- BT4 (BaTi4O9) in Pmmn: r²SCAN magnetic moment 0.00 μ_B/atom
- RbAgHgTe2 in Cccm: HSEsol magnetic moment 0.00 μ_B/atom
- BaCu2TiS4 in Ama2: GGA-PBE magnetic moment 0.00 μ_B/atom
- AgTcCl6 in P-1: r²SCAN magnetic moment 0.25 μ_B/atom
- MgMnO2 in C2/c: r²SCAN+U magnetic moment 0.00 μ_B/atom
- lithium persulfide (Li2S2) in Pnnm: r²SCAN magnetic moment 0.00 μ_B/atom
- Ta2Nb3Si3B in P6_3/mcm: GGA-PBE magnetic moment 0.00 μ_B/atom
- MnCoAs in Pnma: r²SCAN magnetic moment 1.43 μ_B/atom
- Hf11Ge5O32 in P-4: HSE magnetic moment 0.00 μ_B/atom
- LiAl2Cr3O8 in R3m: r²SCAN+U magnetic moment 0.00 μ_B/atom
- Cu2SiO4 in I-42m: r²SCAN magnetic moment 0.00 μ_B/atom
- RbSbS3 in P2_1: HSEsol magnetic moment 0.00 μ_B/atom